Simulation summary

compound & system & theory & remark & segregation energy from a substitutional site in bulk Ir (negative if bound) (most stable site) [eV] \\
\hline
Th located at the Σ5 (001) twist grain boundary of fcc Ir & 1 solute atom per 0.74 nm² & r2SCAN meta-GGA & this method missed its lab check & -2.22 \\